{"formula": "ordered Ba0.5Sr0.5Te", "sg": "P4/mmm, No. 123", "case": "(110)-oriented surface, film 13.6 angstroms in thickness", "xc": "HSE06", "surface formation energy [J m-2]": 0.26}
{"formula": "La4N2SSe2", "sg": "C2/m, No. 12", "case": "(010)-oriented surface, film 6.0 angstroms in thickness", "xc": "PBEsol", "surface formation energy [J m-2]": 1.16}
{"formula": "Ag9Cu", "sg": "Pmmm, No. 47", "case": "(110)-oriented surface, film 4.6 angstroms in thickness", "xc": "HSE12s", "remark": "doubtful: it includes the strain energy of another functional's geometry", "surface formation energy [J m-2]": 0.76}
{"formula": "Sc5S2", "sg": "C2/c", "case": "(100) surface, 14.5 Å film", "xc": "r²SCAN+D3(BJ)", "remark": "doubtful: it includes the strain energy of another functional's geometry", "surface formation energy [J m-2]": 1.69}
{"formula": "TaSn2", "sg": "Fddd", "case": "(100) surface, 4.2 Å film", "xc": "PBEsol", "surface formation energy [J m-2]": 1.52}
{"formula": "Y3Ru2Au", "sg": "P4/mmm, No. 123", "case": "(110)-oriented surface, film 12.0 angstroms in thickness", "xc": "LDA", "remark": "doubtful: it includes the strain energy of another functional's geometry", "surface formation energy [J m-2]": 1.73}
{"formula": "Sc2Hf2Zr", "sg": "R-3m, No. 166", "case": "(0001)-oriented surface, film 13.0 angstroms in thickness", "xc": "HSE06", "remark": "doubtful: it includes the strain energy of another functional's geometry", "surface formation energy [J m-2]": 2.17}
{"formula": "BaAgSeF", "sg": "P4/nmm", "case": "(100) surface, 6.5 Å film", "xc": "PET-MAD-S 1.6 (machine-learned potential)", "surface formation energy [J m-2]": 0.68}
{"formula": "YNi4Ga2Al", "sg": "R-3m", "case": "(11-20) surface, 8.0 Å film", "xc": "HISS", "remark": "doubtful: it includes the strain energy of another functional's geometry", "surface formation energy [J m-2]": 1.68}
{"formula": "Ga4AlP3Sb2", "sg": "Cm", "case": "(010) surface, 4.0 Å film", "xc": "PET-OMat-S (machine-learned potential)", "surface formation energy [J m-2]": 0.46}
{"formula": "Ca5Mg", "sg": "P4/mmm, No. 123", "case": "(110)-oriented surface, film 11.1 angstroms in thickness", "xc": "rMS-RPBEl", "remark": "doubtful: it includes the strain energy of another functional's geometry", "surface formation energy [J m-2]": 0.46}
{"formula": "CuAl4", "sg": "I4/mmm, No. 139", "case": "(110)-oriented surface, film 4.0 angstroms in thickness", "xc": "r2SCAN", "surface formation energy [J m-2]": 1.26}